1. H-terminated Si0.5Ge0.5(100)-(2×1) (one H per dimer atom) after addition of 1.6 HF per nm², recoil ejection of GeH2 from the surface, kick along the outward normal to the group GeH2 as a whole, which has 1 Ge-Ge and 1 Ge-Si bonds to the surface and whose Ge lies 1.34 Å below the highest atom, 1.22 nm² cell at 0 K: RPBE on r²SCAN geometries (remark: not checked against measurements) frozen-atom removal energy (to take neutral GeH2 far away with every atom frozen) 3.49 eV
2. Mo (110), bare, reaction Mo(CO)6 → Mo(CO)5* + CO* at a full inhibitor layer of 1-octanethiol (bound by OctSH → C8H17S* + ½ H2; 5.9 per nm²), less one molecule per cell,, supercell area 1.54 nm², p_gas = 10 Pa: transition-state theory on r²SCAN+rVV10 (remark: not checked against measurements; from a constrained structure, not a true saddle; the final products' energy is unknown; the reference layer relaxed to a lower form; the top may be a constrained point on the way into the layer; with estimated vibrations) log10 of the net rate per site in s⁻¹, ignoring competing reactions (150 °C) -43.9, log10 of the net rate per site in s⁻¹, ignoring competing reactions (250 °C) -35.6, log10 of the net rate per site in s⁻¹, ignoring competing reactions (350 °C) -29.9
3. the reaction CH3C(CH)CHC(CH3)CH2O* → CH3C(C)CHC(CH3)CH2O* + H* on Ru(10-11): harmonic transition-state theory on r²SCAN+rVV10//rev-vdW-DF2 (remark: the same calculation in rev-vdW-DF2 missed its lab check on barriers) log10 of the forward rate constant in s⁻¹ (200 °C) 9.8, log10 of the forward rate constant in s⁻¹ (300 °C) 10.4, log10 of the forward rate constant in s⁻¹ (400 °C) 10.8, log10 of the backward rate constant in s⁻¹ (300 °C, per site at unit coverages) 4.7
4. F_i in a-In-Ga-O (In:Ga = 3:1), site where it relaxes to a fluoride ion in the -1 charge state, F coordinated to two Ga (2.05, 2.07 Å) and one In (2.19 Å), Fermi level at the CBM, referenced to ½F2: HSE06 (relaxed in HSE06) (remark: a learned potential made the glass; not checked against measurements; one site in one model) formation energy (charge -1) -2.42 eV
5. BBr(SH)⁺ + Br + 2e⁻ channel in electron ionization of gaseous BBr2(SH): r²SCAN-D4//ωB97X-D3(BJ) (remark: not checked against measurements) thermochemical threshold energy at 0 K 11.36 eV
6. O vacancy near the interface of SiO2 on a Si0.75Ge0.25(110) layer strained to the Si lattice, at a depth of 0.6 Å in amorphous SiO2 from interface 2, 2-fold coordinated by Si: hybrid DFT (HSE06) (remark: one site in one model; this method missed its lab check) isotropic Si-29 hyperfine coupling of the atom with the most spin (charge state +1) -236.4 MHz
7. Nb (space group Im-3m), Co migration by the interstitial mechanism: optB86b-vdW on r²SCAN geometries (remark: the same calculation in r2SCAN missed its lab check) energy of the highest saddle above the substitutional guest 2.14 eV
8. perfect crystal of fcc Cu, pulled normal to (210) at 0 K with the lateral lattice held and no shear, in its smallest cell, which allows no slip: RPBE (remark: not checked against measurements) ideal tensile strength (the highest normal stress) 17.2 GPa
9. InGaZnO4 (IGZO) (space group P2/m, #10), Al_Ga–Si_Ga pair, Ga and Zn ordered in rows, charge +1, atom: O with 1 Si at 1.63 Å and 2 Zn at 2.02 to 2.03 Å, 1.6 Å from the defect: DFT (r2SCAN) Bader charge of O (ground state) -1.52 e, change in the Bader charge of O (from the perfect crystal) -0.22 e
10. *Al(N(CH3)2)3F → *Al(N(CH3)2)2F + *N(CH3)2 on Al3Ti(110) (Al-terminated): optB88-vdW//rev-vdW-DF2 (remark: this method puts whole depositions too far uphill) reaction energy (each species adsorbed separately) -0.78 eV
11. Cl in place of one Si atom 6.1 Å below the Si-terminated CoSi2(111) surface: r²SCAN+rVV10 on rescaled rev-vdW-DF2 geometries (remark: the same calculation in rev-vdW-DF2 missed its lab check on pure metals; the thin clean slab is slightly more stable with its upper planes slid) substitution energy (Cl taken from gaseous HCl minus ½ H2, Si returned to solid Si) 3.58 eV
12. Ge (germanium), point defect Si_i, neutral charge state: HSE06 (partly with r²SCAN force constants) + T-matrix and Boltzmann transport (remark: the same calculation in r2SCAN missed its lab check; from a small supercell, whose images affect the defect strongly) lattice thermal conductivity at 300 K (1e17 defects/cm³) 66.4 W/(m K), lattice thermal conductivity at 300 K (1e18 defects/cm³) 65.5 W/(m K), lattice thermal conductivity at 300 K (1e19 defects/cm³) 58.7 W/(m K), lattice thermal conductivity at 300 K (1e20 defects/cm³) 37.4 W/(m K), lattice thermal conductivity at 300 K (1e21 defects/cm³) 15.3 W/(m K)
13. dissociative electron capture by gaseous GaCl(OH)2 to give Ga(OH)2 + Cl⁻: ωB97M-V//ωB97X-D3(BJ) (remark: not checked against measurements) thermochemical threshold energy at 0 K 0.68 eV
14. gas-phase reaction HfCpCl3 + cyclo[OSiH2OSiH2OSiH2OSiH2] → Hf(OSiH2OSiH2OSiH2OSiH2(cyclo[CHCHCHCHCH]))Cl3, second reactant: a molecular model of a siloxane ring of four Si; surface modeled: silica: ωB97X-D3(BJ) (remark: the new group bends back onto the metal, which a surface may not allow) Hf-C distance (broken bond, in the product) 4.23 Å, Hf-C Mayer bond order (broken bond, in the product) 0.00, Hf-O distance (new bond in the product) 1.93 Å, Hf-O Mayer bond order (new bond in the product) 1.00, Si-C distance (new bond in the product) 1.87 Å, Si-C Mayer bond order (new bond in the product) 0.96
15. amorphous 1:3:2 indium-gallium-zinc oxide, H atom (neighbours Ga at 1.55 Å (which has 3 O); nearest O at 2.58 and 2.84 Å) at an O vacancy holding one H (charge 0; as H on metal; the missing O was bonded to 3 Ga; nearest metals Ga at 1.7 Å, Ga at 2.0 Å, Ga at 2.1 Å, Ga at 3.4 Å and Ga at 3.6 Å): DFT (r2SCAN) (remark: not checked against measurements; a learned potential made the glass; this form is never the stable one in HSE06) isotropic ¹H hyperfine coupling 66 MHz, principal ¹H hyperfine value (smallest in size) 59.3 MHz, principal ¹H hyperfine value (middle in size) 59.6 MHz, principal ¹H hyperfine value (largest in size) 79.0 MHz
16. reaction Rh(acac)(CO)2* → Rh(acac)(CO)* + CO* on Rh(111) precovered with 6.4 CH3 per nm², 1.57 nm² cell, acac: acetylacetonate: harmonic transition-state theory on rev-vdW-DF2 (remark: this method missed its lab check on clean surfaces' barriers; may be too fast, as any rise to the separated fragments isn't counted) log10 of the forward rate constant in s⁻¹ (200 °C) 11.0, log10 of the forward rate constant in s⁻¹ (300 °C) 11.3, log10 of the forward rate constant in s⁻¹ (400 °C) 11.6, log10 of the reaction probability per collision from the gas (300 °C, if the layer doesn't block it) 0.0